Relaxed structures from a DFT study of the reaction O-H* + Zr(NMe2)4 → O-Zr(NMe2)3* + HNMe2 (first ligand exchange) on hydroxylated monoclinic ZrO2(-111), with 2.3 terminal OH, 2.3 bridging OH and 2.3 H2O per nm²

They can include metastable forms and reference structures, such as a clean host or a free molecule. Learned potentials proposed many of the starting structures, and made any amorphous part.

A slab (C8H48N4O84Zr37), relaxed in r2SCAN+rVV10 with the first 54 atoms held:
181
Lattice="11.9703 0 0 -4.9808 11.1149 0 0 0 32.5" pbc="T T F"
H 5.86 0.413 6.001
H 0.212 4.119 6
H 6.529 7.819 6
H 2.756 1.686 6.136
H 9.077 5.382 6.142
H 3.428 9.094 6.138
O 3.111 2.58 6.241
H 2.304 3.185 6.204
O -2.541 6.278 6.242
H 8.622 6.88 6.203
O 3.781 9.988 6.242
H 2.974 10.592 6.203
O 6.649 0.411 6.551
O 0.999 4.117 6.552
O 7.317 7.815 6.551
H 7.423 2.475 6.791
H 1.771 6.178 6.793
H -3.879 9.885 6.791
O 7.936 3.178 7.227
O 2.284 6.882 7.227
O -3.366 10.587 7.227
O 10.723 0.509 7.805
O 5.073 4.215 7.805
O -0.578 7.92 7.805
O 4.259 0.51 7.94
O -1.391 4.214 7.941
O 4.928 7.92 7.941
Zr 9.599 2.321 8.351
Zr 3.822 2.596 8.441
Zr 3.948 6.026 8.35
Zr -1.828 6.301 8.441
Zr -1.702 9.731 8.35
Zr 4.492 10.006 8.441
O 8.315 0.715 8.514
O 2.665 4.42 8.515
O -2.986 8.125 8.513
Zr 6.312 0.16 8.612
O 1.773 2 8.566
Zr 0.662 3.865 8.612
O 8.094 5.705 8.568
Zr 6.982 7.569 8.612
O 2.442 9.41 8.565
Zr 0.514 0.441 8.912
Zr 6.833 4.146 8.912
Zr 1.183 7.851 8.912
O 5.869 2.146 9.228
O 0.219 5.851 9.228
O 6.539 9.556 9.228
O -0.573 2.288 9.497
O 5.747 5.994 9.497
O 0.096 9.698 9.497
O 8.567 3.174 9.825
O 2.917 6.88 9.825
O -2.733 10.584 9.825
O 3.772 2.882 10.491
O -1.884 6.585 10.494
O 4.436 10.295 10.494
O 6.673 0.194 10.879
O 1.019 3.914 10.888
O 7.342 7.604 10.88
O 6.541 4.035 11.049
O 0.894 7.741 11.045
O 0.216 0.333 11.053
Zr 5.522 2.039 11.397
Zr -0.141 5.747 11.399
Zr 6.188 9.456 11.4
O 4.256 0.456 11.681
Zr -0.266 2.352 11.707
O -1.404 4.163 11.678
Zr 6.061 6.044 11.653
O 4.919 7.867 11.665
Zr 0.411 9.75 11.657
O 9.729 1.728 11.834
O 4.075 5.441 11.822
Zr 2.942 7.264 11.838
O -1.571 9.144 11.812
Zr -2.717 10.965 11.837
Zr 8.596 3.545 11.86
Zr 8.471 0.141 12.077
Zr 2.82 3.849 12.063
Zr -2.827 7.562 12.074
O 1.794 1.861 12.422
O 8.105 5.555 12.45
O 2.454 9.264 12.45
O 7.311 1.989 12.618
O 1.652 5.707 12.637
O -3.995 9.409 12.606
O 4.582 3.019 12.972
O -1.054 6.736 12.978
O 5.237 10.414 12.987
O -0.274 2.659 13.734
O 6.036 6.363 13.688
O 0.395 10.033 13.698
O 8.909 3.58 14.042
O 3.241 7.307 13.995
O -2.4 11.004 13.985
O 8.109 0.024 14.235
O 2.478 3.738 14.211
O -3.189 7.468 14.213
Zr 1.483 1.734 14.553
Zr 7.801 5.439 14.569
Zr 2.163 9.151 14.593
Zr 2 5.709 14.825
O 5.656 1.455 14.9
Zr 7.674 2.006 14.861
O 6.314 8.854 14.935
Zr -3.647 9.426 14.857
O 0.241 0.154 14.97
Zr 4.511 3.274 15.011
O 6.562 3.874 14.983
O 0.007 5.178 15.009
Zr -1.149 7.01 15.034
Zr 5.177 10.7 15.037
O 0.95 7.575 15.103
Zr -0.616 10.984 15.148
Zr 5.032 7.27 15.159
Zr -1.287 3.585 15.354
O 9.703 1.635 15.595
O -2.403 5.436 15.589
O 4.021 5.385 15.587
O -1.605 9.118 15.576
O 3.275 1.678 15.674
O 3.915 9.08 15.702
O 0.553 2.687 16.196
O 6.711 6.431 16.268
O 1.076 10.167 16.272
H 1.077 3.423 16.565
H 1.576 10.927 16.64
H 7.221 7.166 16.665
O 7.256 1.607 16.912
O 1.706 5.113 16.936
O -4.021 9.048 16.917
O -0.848 7.064 17.246
H 5.976 2.622 17.277
O 5.209 3.273 17.253
H 5.631 4.143 17.312
H 2.584 4.99 17.318
H -0.768 8.024 17.308
H 6.663 9.978 17.268
O 5.849 10.578 17.263
H 11.167 0.349 17.451
H 8.043 1.593 17.466
H 1.415 7.954 17.49
H -3.233 9.057 17.468
H 8.476 3.806 17.66
N -1.36 3.971 17.751
H 9.082 5.457 17.824
H 3.419 6.749 17.999
C 9.254 4.429 18.131
H 10.062 1.995 18.32
H -0.164 2.299 18.289
H 3.538 8.479 18.386
C -1.128 2.743 18.532
Zr 0.127 5.61 18.466
N 1.572 7.664 18.457
H 1.863 3.084 18.567
C 3.028 7.543 18.638
H -2.141 7.721 19.072
H 0.002 8.908 19.127
H 1.595 9.69 19.121
H 9.113 4.359 19.216
C 1.064 8.751 19.31
H 3.296 3.75 19.355
C 2.22 3.554 19.487
H -1.162 2.941 19.613
H 3.243 7.285 19.673
N 1.477 4.76 19.812
C -2.099 7.233 20.044
N -1.09 6.19 20.066
H 8.871 6.821 20.247
H 2.124 2.803 20.286
H 1.187 8.47 20.356
H -1.909 7.997 20.816
C 1.979 5.316 21.048
H 3.063 5.503 20.999
H 1.478 6.256 21.283
H -0.475 4.679 21.395
C -1.167 5.517 21.351
H -2.183 5.13 21.525
H 1.822 4.633 21.897
H -0.945 6.199 22.188

A slab (C8H48N4O84Zr37), relaxed in r2SCAN+rVV10 with the first 54 atoms held:
181
Lattice="11.9703 0 0 -4.9808 11.1149 0 0 0 32.5" pbc="T T F"
H 5.86 0.413 6.001
H 0.212 4.119 6
H 6.529 7.819 6
H 2.756 1.686 6.136
H 9.077 5.382 6.142
H 3.428 9.094 6.138
O 3.111 2.58 6.241
H 2.304 3.185 6.204
O -2.541 6.278 6.242
H 8.622 6.88 6.203
O 3.781 9.988 6.242
H 2.974 10.592 6.203
O 6.649 0.411 6.551
O 0.999 4.117 6.552
O 7.317 7.815 6.551
H 7.423 2.475 6.791
H 1.771 6.178 6.793
H -3.879 9.885 6.791
O 7.936 3.178 7.227
O 2.284 6.882 7.227
O -3.366 10.587 7.227
O 10.723 0.509 7.805
O 5.073 4.215 7.805
O -0.578 7.92 7.805
O 4.259 0.51 7.94
O -1.391 4.214 7.941
O 4.928 7.92 7.941
Zr 9.599 2.321 8.351
Zr 3.822 2.596 8.441
Zr 3.948 6.026 8.35
Zr -1.828 6.301 8.441
Zr -1.702 9.731 8.35
Zr 4.492 10.006 8.441
O 8.315 0.715 8.514
O 2.665 4.42 8.515
O -2.986 8.125 8.513
Zr 6.312 0.16 8.612
O 1.773 2 8.566
Zr 0.662 3.865 8.612
O 8.094 5.705 8.568
Zr 6.982 7.569 8.612
O 2.442 9.41 8.565
Zr 0.514 0.441 8.912
Zr 6.833 4.146 8.912
Zr 1.183 7.851 8.912
O 5.869 2.146 9.228
O 0.219 5.851 9.228
O 6.539 9.556 9.228
O -0.573 2.288 9.497
O 5.747 5.994 9.497
O 0.096 9.698 9.497
O 8.567 3.174 9.825
O 2.917 6.88 9.825
O -2.733 10.584 9.825
O 3.772 2.879 10.494
O -1.885 6.58 10.495
O 4.435 10.294 10.494
O 6.672 0.195 10.879
O 1.018 3.914 10.889
O 7.342 7.603 10.881
O 6.542 4.035 11.049
O 0.893 7.739 11.044
O 0.215 0.334 11.052
Zr 5.521 2.039 11.4
Zr -0.14 5.746 11.398
Zr 6.187 9.456 11.4
O 4.257 0.455 11.689
Zr -0.267 2.352 11.707
O -1.405 4.163 11.683
Zr 6.061 6.043 11.655
O 4.921 7.866 11.67
Zr 0.411 9.747 11.653
O 9.728 1.73 11.833
O 4.074 5.44 11.816
Zr 2.943 7.263 11.839
O -1.573 9.143 11.808
Zr -2.717 10.965 11.834
Zr 8.595 3.547 11.862
Zr 8.471 0.142 12.075
Zr 2.821 3.848 12.067
Zr -2.828 7.559 12.075
O 1.792 1.861 12.423
O 2.456 9.264 12.445
O 8.101 5.554 12.458
O 7.311 1.99 12.619
O 1.653 5.704 12.638
O -3.995 9.41 12.604
O 4.588 3.026 12.979
O -1.052 6.736 12.977
O 5.238 10.42 12.983
O -0.277 2.656 13.736
O 6.024 6.341 13.692
O 0.394 10.011 13.693
O 8.892 3.579 14.049
O 3.239 7.309 13.993
O -2.403 11.007 13.983
O 8.108 0.018 14.234
O 2.477 3.731 14.214
O -3.191 7.466 14.21
Zr 1.482 1.735 14.555
Zr 7.79 5.438 14.587
Zr 2.165 9.144 14.591
Zr 2 5.708 14.822
O 5.654 1.44 14.871
Zr 7.669 2 14.862
O 6.309 8.859 14.917
Zr -3.65 9.427 14.85
O 0.24 0.155 14.973
Zr 4.526 3.288 15.021
O 0.005 5.175 15.012
Zr -1.15 7.008 15.03
Zr 5.175 10.698 15.033
O 6.556 3.863 15.05
O 0.951 7.57 15.108
Zr -0.616 10.977 15.13
Zr 5.035 7.266 15.167
Zr -1.293 3.584 15.354
O 9.699 1.634 15.594
O -2.403 5.437 15.586
O 4.012 5.384 15.574
O -1.609 9.116 15.572
O 3.268 1.671 15.695
O 3.915 9.076 15.705
O 0.552 2.689 16.198
O 6.735 6.475 16.244
O 1.069 10.163 16.269
H 1.073 3.432 16.558
H 7.239 7.216 16.637
H 1.579 10.919 16.632
O 7.256 1.569 16.912
O 1.709 5.111 16.937
O -4.026 9.048 16.91
O -0.851 7.067 17.247
H 5.972 2.497 17.268
O 5.095 3 17.275
H 2.592 5.015 17.315
H -0.762 8.028 17.3
H 6.658 9.98 17.268
O 5.846 10.58 17.262
H 11.166 0.352 17.44
H 8.042 1.578 17.468
H 1.42 7.951 17.484
H -3.236 9.039 17.458
H 4.444 2.369 17.604
H 8.469 3.808 17.648
N -1.363 3.971 17.747
H 9.074 5.455 17.823
H 3.426 6.747 18
C 9.248 4.426 18.124
H 10.065 1.993 18.314
H -0.163 2.304 18.291
H 3.541 8.477 18.387
C -1.129 2.744 18.53
Zr 0.121 5.611 18.457
N 1.575 7.662 18.452
H 1.879 3.084 18.561
C 3.031 7.54 18.636
H -2.121 7.737 19.088
H 0.003 8.905 19.123
H 1.595 9.691 19.108
H 9.103 4.35 19.208
C 1.067 8.751 19.302
H 3.305 3.764 19.37
C 2.228 3.553 19.485
H -1.17 2.943 19.61
H 3.243 7.282 19.672
N 1.474 4.751 19.805
N -1.088 6.183 20.065
C -2.091 7.232 20.052
H 8.874 6.823 20.237
H 2.132 2.799 20.282
H 1.195 8.474 20.349
H -1.903 7.98 20.838
C 1.966 5.309 21.044
H 3.049 5.505 21
C -1.174 5.495 21.341
H 1.457 6.246 21.276
H -0.487 4.652 21.378
H -2.193 5.112 21.507
H 1.809 4.625 21.893
H -0.951 6.166 22.186

A slab (C8H48N4O84Zr37), relaxed in r2SCAN+rVV10 with the first 54 atoms held:
181
Lattice="11.9703 0 0 -4.9808 11.1149 0 0 0 32.5" pbc="T T F"
H 5.86 0.413 6.001
H 0.212 4.119 6
H 6.529 7.819 6
H 2.756 1.686 6.136
H 9.077 5.382 6.142
H 3.428 9.094 6.138
O 3.111 2.58 6.241
H 2.304 3.185 6.204
O -2.541 6.278 6.242
H 8.622 6.88 6.203
O 3.781 9.988 6.242
H 2.974 10.592 6.203
O 6.649 0.411 6.551
O 0.999 4.117 6.552
O 7.317 7.815 6.551
H 7.423 2.475 6.791
H 1.771 6.178 6.793
H -3.879 9.885 6.791
O 7.936 3.178 7.227
O 2.284 6.882 7.227
O -3.366 10.587 7.227
O 10.723 0.509 7.805
O 5.073 4.215 7.805
O -0.578 7.92 7.805
O 4.259 0.51 7.94
O -1.391 4.214 7.941
O 4.928 7.92 7.941
Zr 9.599 2.321 8.351
Zr 3.822 2.596 8.441
Zr 3.948 6.026 8.35
Zr -1.828 6.301 8.441
Zr -1.702 9.731 8.35
Zr 4.492 10.006 8.441
O 8.315 0.715 8.514
O 2.665 4.42 8.515
O -2.986 8.125 8.513
Zr 6.312 0.16 8.612
O 1.773 2 8.566
Zr 0.662 3.865 8.612
O 8.094 5.705 8.568
Zr 6.982 7.569 8.612
O 2.442 9.41 8.565
Zr 0.514 0.441 8.912
Zr 6.833 4.146 8.912
Zr 1.183 7.851 8.912
O 5.869 2.146 9.228
O 0.219 5.851 9.228
O 6.539 9.556 9.228
O -0.573 2.288 9.497
O 5.747 5.994 9.497
O 0.096 9.698 9.497
O 8.567 3.174 9.825
O 2.917 6.88 9.825
O -2.733 10.584 9.825
O 3.772 2.891 10.493
O -1.879 6.598 10.498
O 4.44 10.303 10.492
O 6.674 0.201 10.876
O 1.023 3.913 10.885
O 7.346 7.604 10.884
O 0.219 0.334 11.048
O 6.539 4.037 11.047
O 0.893 7.742 11.05
Zr 5.52 2.039 11.401
Zr -0.146 5.753 11.407
Zr 6.191 9.455 11.402
O 4.248 0.458 11.654
Zr -0.259 2.349 11.667
O -1.405 4.16 11.657
Zr 6.064 6.047 11.66
O 4.921 7.868 11.657
Zr 0.412 9.756 11.661
O 9.736 1.738 11.841
Zr 8.587 3.554 11.85
O 4.077 5.44 11.829
Zr 2.946 7.27 11.835
O -1.56 9.142 11.843
Zr -2.713 10.963 11.844
Zr 8.471 0.151 12.075
Zr 2.824 3.845 12.069
Zr -2.824 7.555 12.093
O 1.782 1.86 12.437
O 2.459 9.273 12.44
O 8.103 5.558 12.452
O 7.308 1.998 12.615
O 1.661 5.705 12.634
O -3.985 9.405 12.607
O 4.568 3.002 12.988
O -1.078 6.689 13.001
O 5.235 10.42 12.978
O -0.252 2.705 13.704
O 6.041 6.363 13.692
O 0.429 10.124 13.686
O 8.91 3.604 14.016
O 3.265 7.321 13.981
O -2.393 11.035 13.996
O 8.115 0.043 14.236
O 2.461 3.743 14.232
O -3.2 7.44 14.239
Zr 1.499 1.738 14.578
Zr 7.814 5.456 14.591
Zr 2.17 9.167 14.58
Zr 2.018 5.737 14.792
O 0.245 0.169 14.931
Zr 7.668 2.022 14.876
O 0.929 7.591 14.941
O 6.309 8.866 14.902
Zr -3.632 9.423 14.873
O 5.659 1.474 14.963
Zr 4.509 3.297 15.036
O 6.559 3.893 14.963
O 0.048 5.158 15.045
Zr 5.182 10.704 15.028
Zr -1.15 7.008 15.085
Zr -1.278 3.571 15.2
Zr 5.042 7.291 15.16
Zr -0.614 10.991 15.163
O -1.574 9.096 15.47
O 9.72 1.665 15.553
O 3.991 5.391 15.581
O 3.257 1.696 15.692
O -2.389 5.392 15.682
O 3.921 9.093 15.695
O 0.41 2.645 16.273
O 6.712 6.46 16.258
O 1.08 10.136 16.26
H 7.224 7.197 16.654
H 1.589 10.844 16.696
H 0.932 3.266 16.797
O 7.321 1.732 16.933
O -3.984 9.041 16.878
O 1.639 5.593 17.049
H 0.014 7.981 17.084
O -0.494 7.162 17.196
H 6.701 9.992 17.235
O 5.914 10.631 17.226
H 6.006 2.682 17.288
O 5.201 3.287 17.255
H 0.812 6.13 17.264
H 11.285 0.391 17.359
H 5.557 4.177 17.391
H 8.108 1.741 17.486
H 10.137 3.682 17.628
H -3.263 8.935 17.551
H 2.309 5.819 17.704
H 7.987 4.823 17.916
H -1.955 10.809 17.992
H -0.494 9.814 18.149
H 1.494 8.534 18.338
C -1.523 4.097 18.621
H -0.436 4.219 18.605
C -1.401 10.129 18.672
C 8.346 5.17 18.898
N -2.19 5.322 18.903
H 2.763 7.431 18.891
H 7.852 6.126 19.104
N -2.208 8.991 19.072
C 1.849 7.976 19.209
H 10.205 3.29 19.335
H -3.983 10.119 19.349
Zr -1.235 7.106 19.378
H -1.092 10.745 19.531
H 7.999 4.447 19.655
N 0.844 7.099 19.76
H 2.203 8.718 19.944
C -3.32 9.435 19.9
H 8.052 8.584 20.23
H 2.242 5.737 20.584
H -2.976 9.972 20.796
C 1.392 6.373 20.889
H 0.637 5.727 21.34
N -1.771 6.931 21.381
H 9.323 5.037 21.496
H 1.77 7.048 21.673
H -0.868 8.811 21.68
C -2.371 5.867 22.147
C -1.351 8.01 22.252
H 8.695 6.202 22.681
H -2.198 8.456 22.796
H -1.681 5.478 22.915
H -0.627 7.666 23.007

A slab (C8H48N4O84Zr37), relaxed in r2SCAN+rVV10 with the first 54 atoms held:
181
Lattice="11.9703 0 0 -4.9808 11.1149 0 0 0 32.5" pbc="T T F"
H 5.86 0.413 6.001
H 0.212 4.119 6
H 6.529 7.819 6
H 2.756 1.686 6.136
H 9.077 5.382 6.142
H 3.428 9.094 6.138
O 3.111 2.58 6.241
H 2.304 3.185 6.204
O -2.541 6.278 6.242
H 8.622 6.88 6.203
O 3.781 9.988 6.242
H 2.974 10.592 6.203
O 6.649 0.411 6.551
O 0.999 4.117 6.552
O 7.317 7.815 6.551
H 7.423 2.475 6.791
H 1.771 6.178 6.792
H -3.879 9.885 6.791
O 7.936 3.178 7.227
O 2.284 6.882 7.227
O -3.366 10.587 7.227
O 10.723 0.509 7.805
O 5.073 4.215 7.805
O -0.578 7.92 7.805
O 4.259 0.51 7.94
O -1.391 4.214 7.941
O 4.928 7.92 7.941
Zr 9.599 2.321 8.351
Zr 3.822 2.596 8.441
Zr 3.948 6.026 8.35
Zr -1.828 6.301 8.441
Zr -1.702 9.731 8.35
Zr 4.492 10.006 8.441
O 8.315 0.715 8.514
O 2.665 4.42 8.515
O -2.986 8.125 8.513
Zr 6.312 0.16 8.612
O 1.773 2 8.566
Zr 0.662 3.864 8.612
O 8.094 5.704 8.568
Zr 6.982 7.569 8.612
O 2.442 9.41 8.565
Zr 0.514 0.441 8.912
Zr 6.834 4.146 8.912
Zr 1.183 7.85 8.912
O 5.869 2.146 9.228
O 0.219 5.851 9.228
O 6.539 9.556 9.228
O -0.573 2.288 9.497
O 5.747 5.994 9.497
O 0.096 9.698 9.497
O 8.567 3.174 9.825
O 2.917 6.88 9.825
O -2.733 10.584 9.825
O 3.767 2.885 10.494
O -1.878 6.588 10.491
O 4.436 10.289 10.493
O 6.672 0.195 10.88
O 1.023 3.899 10.878
O 7.339 7.617 10.889
O 0.224 0.331 11.045
O 0.89 7.739 11.049
O 6.536 4.039 11.053
Zr 5.519 2.045 11.4
Zr -0.128 5.744 11.397
Zr 6.179 9.452 11.399
O 4.249 0.457 11.664
Zr -0.259 2.34 11.657
O -1.395 4.161 11.678
Zr 6.055 6.057 11.709
O 4.917 7.866 11.677
Zr 0.41 9.749 11.651
O 9.73 1.735 11.813
Zr 8.584 3.556 11.838
O 4.081 5.432 11.835
O -1.575 9.146 11.822
Zr -2.708 10.969 11.838
Zr 2.947 7.25 11.859
Zr 8.475 0.152 12.073
Zr 2.821 3.845 12.076
Zr -2.83 7.554 12.064
O 1.785 1.854 12.45
O 8.112 5.566 12.427
O 2.454 9.26 12.447
O 7.306 2 12.606
O 1.662 5.694 12.617
O -3.998 9.412 12.634
O 4.568 3.002 12.988
O -1.069 6.722 12.973
O 5.264 10.44 12.975
O -0.274 2.628 13.696
O 6.049 6.367 13.741
O 0.385 10.068 13.687
O 8.902 3.597 13.987
O 3.263 7.286 14.038
O -2.407 11.01 13.996
O 8.11 0.057 14.211
O 2.459 3.728 14.234
O -3.173 7.445 14.215
Zr 1.494 1.743 14.593
Zr 7.804 5.441 14.56
Zr 2.151 9.144 14.564
Zr -3.655 9.417 14.823
O 5.644 1.443 14.937
Zr 7.655 2.015 14.856
O 0.006 5.16 14.902
Zr 2.028 5.711 14.855
Zr 4.508 3.289 15.036
O 6.562 3.856 14.966
Zr -1.137 6.979 15.013
O 0.915 7.578 14.976
O 6.327 8.88 14.995
Zr 5.171 10.721 15.036
O 0.276 0.168 15.086
Zr -1.284 3.574 15.149
Zr -0.617 10.974 15.159
Zr 5.037 7.3 15.351
O 9.695 1.704 15.575
O 4.053 5.341 15.585
O -1.63 9.085 15.594
O 3.914 9.139 15.585
O 3.245 1.668 15.707
O -2.376 5.385 15.68
O 6.857 6.38 16.211
O 0.411 2.76 16.265
O 1.063 10.134 16.267
H 0.911 3.519 16.634
H 7.385 7.054 16.671
H 1.571 10.875 16.657
O 7.286 1.622 16.917
O 1.615 5.317 16.91
O -3.935 8.907 16.951
O -0.417 6.979 17.247
O 5.489 10.694 17.224
H 5.998 2.564 17.268
O 5.195 3.175 17.263
H 0.348 6.324 17.267
H 0.012 7.847 17.293
H -3.035 8.738 17.255
H 10.545 0.527 17.391
H 5.552 4.058 17.431
H 0.877 0.446 17.476
H 8.08 1.63 17.46
H 2.399 5.299 17.467
H 2.812 7.523 17.75
N 4.946 7.703 17.789
H 3.415 9.178 17.776
H -2.137 10.402 18.049
H 4.4 5.676 18.124
C 3.597 8.179 18.16
H 6.122 6.03 18.371
N 0.989 0.207 18.463
C 5.115 6.423 18.501
Zr 6.491 9.28 18.5
H 2.974 0.98 18.56
C 2.429 0.042 18.718
H -2.291 8.189 18.757
H -0.569 1.511 19.048
H 1.031 2.272 18.975
H 3.868 10.775 19.145
C 0.493 1.356 19.236
H -2.783 6.556 19.192
H 3.471 8.181 19.252
C -2.845 7.612 19.497
H 4.92 6.534 19.574
N 7.755 8.055 19.653
H -2.405 10.823 19.746
C 4.327 10.842 20.131
N 5.583 10.113 20.185
H 0.623 1.152 20.297
H 9.454 0.795 20.369
H -2.286 7.707 20.44
H 7.216 6.288 20.684
C 7.2 7.38 20.817
H 3.606 10.453 20.864
H 6.167 7.678 20.996
H 7.178 9.878 21.535
C 6.165 10.277 21.503
H 7.778 7.601 21.727
H 11.186 0.224 21.79
H 5.57 9.769 22.277

A slab (C6H41N3O84Zr37), relaxed in r2SCAN+rVV10 with the first 54 atoms held:
171
Lattice="11.9703 0 0 -4.9808 11.1149 0 0 0 32.5" pbc="T T F"
H 5.86 0.413 6.001
H 0.212 4.119 6
H 6.529 7.819 6
H 2.756 1.686 6.136
H 9.077 5.382 6.142
H 3.428 9.094 6.138
O 3.111 2.58 6.241
H 2.304 3.185 6.204
O -2.541 6.278 6.242
H 8.622 6.88 6.203
O 3.781 9.988 6.242
H 2.974 10.592 6.203
O 6.649 0.411 6.551
O 0.999 4.117 6.552
O 7.317 7.815 6.551
H 7.423 2.475 6.791
H 1.771 6.178 6.793
H -3.879 9.885 6.791
O 7.936 3.178 7.227
O 2.284 6.882 7.227
O -3.366 10.587 7.227
O 10.723 0.509 7.805
O 5.073 4.215 7.805
O -0.578 7.92 7.805
O 4.259 0.51 7.94
O -1.391 4.214 7.941
O 4.928 7.92 7.941
Zr 9.599 2.321 8.351
Zr 3.822 2.596 8.441
Zr 3.948 6.026 8.35
Zr -1.828 6.301 8.441
Zr -1.702 9.731 8.35
Zr 4.492 10.006 8.441
O 8.315 0.715 8.514
O 2.665 4.42 8.515
O -2.986 8.125 8.513
Zr 6.312 0.16 8.612
O 1.773 2 8.566
Zr 0.662 3.865 8.612
O 8.094 5.705 8.568
Zr 6.982 7.569 8.612
O 2.442 9.41 8.565
Zr 0.514 0.441 8.912
Zr 6.833 4.146 8.912
Zr 1.183 7.851 8.912
O 5.869 2.146 9.228
O 0.219 5.851 9.228
O 6.539 9.556 9.228
O -0.573 2.288 9.497
O 5.747 5.994 9.497
O 0.096 9.698 9.497
O 8.567 3.174 9.825
O 2.917 6.88 9.825
O -2.733 10.584 9.825
O 3.767 2.89 10.489
O -1.876 6.608 10.494
O 4.446 10.301 10.486
O 6.679 0.191 10.883
O 1.026 3.909 10.879
O 7.341 7.618 10.879
O 0.218 0.334 11.047
O 6.539 4.045 11.05
O 0.892 7.738 11.049
Zr 5.514 2.037 11.379
Zr -0.129 5.757 11.401
Zr 6.193 9.445 11.396
O -1.406 4.171 11.631
O 4.253 0.45 11.651
Zr -0.261 2.345 11.655
Zr 6.066 6.063 11.7
O 4.914 7.863 11.651
Zr 0.408 9.741 11.663
Zr 8.586 3.601 11.836
O -1.567 9.145 11.839
Zr -2.712 10.965 11.84
O 9.733 1.739 11.866
O 4.09 5.428 11.856
Zr 2.951 7.242 11.864
Zr 8.479 0.14 12.054
Zr 2.813 3.855 12.073
Zr -2.841 7.554 12.086
O 1.792 1.863 12.443
O 8.097 5.592 12.44
O 2.464 9.239 12.457
O 7.304 2.018 12.603
O 1.667 5.705 12.63
O -3.991 9.409 12.614
O 4.571 2.972 12.965
O -1.084 6.712 12.983
O 5.218 10.362 12.978
O -0.243 2.755 13.663
O 6.061 6.442 13.723
O 0.418 10.067 13.699
O 8.871 3.645 13.973
O -2.361 11.017 13.988
O 3.302 7.281 14.102
O 8.106 0.068 14.188
O 2.49 3.748 14.236
O -3.193 7.478 14.256
Zr 1.486 1.758 14.573
Zr 2.184 9.141 14.583
O 0.204 0.234 14.687
Zr 7.665 2.04 14.743
Zr 7.743 5.514 14.658
O 5.688 1.399 14.946
O 0.028 5.169 14.924
Zr 2.03 5.703 14.921
Zr -3.599 9.478 14.859
Zr 4.516 3.21 14.996
O 6.551 3.831 15.03
Zr -1.132 6.996 15.024
O 0.944 7.568 14.98
Zr 5.187 10.792 15.001
Zr -1.299 3.622 15.118
O 6.398 8.953 15.15
Zr -0.612 10.939 15.172
Zr 5.094 7.41 15.33
O 9.638 1.738 15.525
O -1.549 9.036 15.532
O 3.942 9.242 15.642
O 3.257 1.657 15.688
O 4.123 5.265 15.702
O -2.376 5.399 15.669
O 6.676 6.263 16.236
O 0.339 2.708 16.256
O 1.069 10.081 16.291
H 0.84 3.429 16.692
H 1.611 10.739 16.747
O -3.618 10.173 16.829
O 1.614 5.291 16.935
O 7.321 1.742 17.008
O 10.985 0.033 17.137
H 11.18 0.984 17.113
H 6.478 2.258 17.225
O 5.115 3.068 17.178
H 6.925 10.72 17.177
H 0.325 6.273 17.273
O -0.446 6.925 17.252
H 2.616 7.391 17.394
H -0.038 7.793 17.378
H -3.025 9.752 17.456
H 8.022 2.011 17.611
Zr 5.363 5.19 17.58
H 2.339 5.285 17.59
N 4.72 7.34 17.637
H 4.432 2.6 17.67
H 8.425 6.162 17.957
C 3.394 7.807 18.038
H 6.73 7.892 18.027
H 3.333 8.898 17.964
H 2.742 3.096 18.213
H 5.553 9.206 18.209
C 5.724 8.137 18.366
H 9.106 4.643 18.543
C 8.348 5.42 18.75
N 7.012 4.867 18.817
N 3.81 4.748 19.01
H 3.151 7.517 19.065
C 2.979 3.571 19.172
H 5.671 7.952 19.448
H 2.006 3.82 19.624
H 7.673 3.06 19.719
H 8.634 5.888 19.704
H 3.441 2.814 19.833
H 5.945 3.423 19.92
C 6.939 3.874 19.87
H 4.57 6.286 20.239
C 3.877 5.443 20.283
H 2.896 5.827 20.607
H 7.163 4.306 20.856
H 4.235 4.776 21.084
